Calculated properties

According to r2SCAN+rVV10//rev-vdW-DF2, cyclo[C(CH₃)(SiCl₃)CHCHCHCH] on the Si-terminated (021) surface of ZrSi₂ (c < a < b setting) (remark: the same calculation in rev-vdW-DF2 missed its lab check on binding energies) has a free energy of adsorption with harmonic vibrational contributions at 200 °C and 10 Pa of 0.19 eV, a free energy of adsorption with harmonic vibrational contributions at 300 °C and 10 Pa of 0.49 eV and a free energy of adsorption with harmonic vibrational contributions at 400 °C and 10 Pa of 0.79 eV.

According to rev-vdW-DF2, surface-bound cyclo-C(CH₃)(SiI₃)CHCHCHCH on Si-terminated, (210)-oriented HfSi (unit cell with b < c < a) (remark: this method missed its lab check on binding energies; an adsorbate has partly split; some starts fell apart, so it may be short-lived) has a free energy of adsorption with harmonic vibrational contributions at 200 °C and 10 Pa of -1.04 eV, a free energy of adsorption with harmonic vibrational contributions at 300 °C and 10 Pa of -0.74 eV and a free energy of adsorption with harmonic vibrational contributions at 400 °C and 10 Pa of -0.44 eV.

According to optB88-vdW//rev-vdW-DF2, Al(N(CH3)2)2(CH3) adsorbed on Al-terminated D023-ZrAl3(110) (remark: the same calculation in rev-vdW-DF2 missed its lab check on binding energies) has a free energy of adsorption with harmonic vibrational contributions at 200 °C and 10 Pa of -1.20 eV, a free energy of adsorption with harmonic vibrational contributions at 300 °C and 10 Pa of -0.87 eV and a free energy of adsorption with harmonic vibrational contributions at 400 °C and 10 Pa of -0.54 eV.

According to optB88-vdW//rev-vdW-DF2, Al(CH₃)₂Cl_ads on rhodium (100) (remark: the same calculation in rev-vdW-DF2 missed its lab check on binding energies; some starts fell apart, so it may be short-lived) has a free energy of adsorption with harmonic vibrational contributions at 200 °C and 10 Pa of -0.77 eV, a free energy of adsorption with harmonic vibrational contributions at 300 °C and 10 Pa of -0.49 eV and a free energy of adsorption with harmonic vibrational contributions at 400 °C and 10 Pa of -0.21 eV.

At the rev-vdW-DF2 level, Al(CH3)3 adsorbed on Al/Cu-terminated θ-CuAl2(101) (remark: this method missed its lab check on binding energies; some starts fell apart, so it may be short-lived) shows a free energy of adsorption with harmonic vibrational contributions at 200 °C and 10 Pa of 0.44 eV, a free energy of adsorption with harmonic vibrational contributions at 300 °C and 10 Pa of 0.70 eV and a free energy of adsorption with harmonic vibrational contributions at 400 °C and 10 Pa of 0.96 eV.

At the optB88-vdW//rev-vdW-DF2 level, AlH2(N(CH3)2) adsorbed on Al/Ru-terminated RuAl(110) (remark: the same calculation in rev-vdW-DF2 missed its lab check on binding energies) shows a free energy of adsorption with harmonic vibrational contributions at 200 °C and 10 Pa of -2.43 eV, a free energy of adsorption with harmonic vibrational contributions at 300 °C and 10 Pa of -2.19 eV and a free energy of adsorption with harmonic vibrational contributions at 400 °C and 10 Pa of -1.95 eV.

At the r2SCAN+rVV10//rev-vdW-DF2 level, SiH₃Br/C54-TiSi₂(131) (Si/Ti-terminated, axis convention a < b < c) (remark: the same calculation in rev-vdW-DF2 missed its lab check on binding energies; some starts fell apart, so it may be short-lived) shows a free energy of adsorption with harmonic vibrational contributions at 200 °C and 10 Pa of -0.49 eV, a free energy of adsorption with harmonic vibrational contributions at 300 °C and 10 Pa of -0.24 eV and a free energy of adsorption with harmonic vibrational contributions at 400 °C and 10 Pa of 0.00 eV.

According to rev-vdW-DF2, cyclo[CH₂CH₂CH₂CH₂CH₂] adsorbed on Mo/Si-terminated tetragonal MoSi₂(110) (remark: this method missed its lab check on binding energies) has a free energy of adsorption with harmonic vibrational contributions at 200 °C and 10 Pa of 0.54 eV, a free energy of adsorption with harmonic vibrational contributions at 300 °C and 10 Pa of 0.78 eV and a free energy of adsorption with harmonic vibrational contributions at 400 °C and 10 Pa of 1.02 eV.

According to rev-vdW-DF2, Si/Ti-terminated Ti₅Si₃(0001) with adsorbed SiH₂I₂ (remark: this method missed its lab check on binding energies; the program warned about an electronic state; an adsorbate has partly split; some starts fell apart, so it may be short-lived) has a free energy of adsorption with harmonic vibrational contributions at 200 °C and 10 Pa of -1.85 eV, a free energy of adsorption with harmonic vibrational contributions at 300 °C and 10 Pa of -1.58 eV and a free energy of adsorption with harmonic vibrational contributions at 400 °C and 10 Pa of -1.32 eV.

According to RPBE//rev-vdW-DF2, Al(CH₂CHCH₂)(CH₃)₂* on Al-terminated Ni₂Al₃(101̄1) (remark: the same calculation in rev-vdW-DF2 missed its lab check on binding energies) has a free energy of adsorption with harmonic vibrational contributions at 200 °C and 10 Pa of 0.33 eV, a free energy of adsorption with harmonic vibrational contributions at 300 °C and 10 Pa of 0.63 eV and a free energy of adsorption with harmonic vibrational contributions at 400 °C and 10 Pa of 0.92 eV.

At the r2SCAN+rVV10//rev-vdW-DF2 level, Ni(iPr-amd)2 adsorbed on Ni/Si-terminated NiSi(010) (axes b < a < c) (iPr-amd: N,N'-diisopropylacetamidinate) (remark: the same calculation in rev-vdW-DF2 missed its lab check on binding energies; the surface itself rearranges) shows a free energy of adsorption with harmonic vibrational contributions at 200 °C and 10 Pa of -2.34 eV, a free energy of adsorption with harmonic vibrational contributions at 300 °C and 10 Pa of -1.97 eV and a free energy of adsorption with harmonic vibrational contributions at 400 °C and 10 Pa of -1.61 eV.

At the r2SCAN+rVV10//rev-vdW-DF2 level, CH3F adsorbed on Ir(100) (remark: the same calculation in rev-vdW-DF2 missed its lab check on binding energies) shows a free energy of adsorption with harmonic vibrational contributions at 200 °C and 10 Pa of 0.64 eV, a free energy of adsorption with harmonic vibrational contributions at 300 °C and 10 Pa of 0.83 eV and a free energy of adsorption with harmonic vibrational contributions at 400 °C and 10 Pa of 1.02 eV.

At the RPBE//rev-vdW-DF2 level, Ti(CH₃)Cl₃* on Al-terminated Al₃Ti(110) (remark: the same calculation in rev-vdW-DF2 missed its lab check on binding energies) shows a free energy of adsorption with harmonic vibrational contributions at 200 °C and 10 Pa of 0.56 eV, a free energy of adsorption with harmonic vibrational contributions at 300 °C and 10 Pa of 0.85 eV and a free energy of adsorption with harmonic vibrational contributions at 400 °C and 10 Pa of 1.14 eV.